Simulation summary

With HSE06, we obtain for Co2(PO4)Cl in C2/c a max. abs. magnetic moment per Co atom (within atomic spheres) of 2.62 μB.